{"formula": "Zr2ZnAl3", "sg": "P63/mmc", "xc": "PBEsol", "density of states within about 0.4 eV of the Fermi level [states/eV per atom]": 0.563}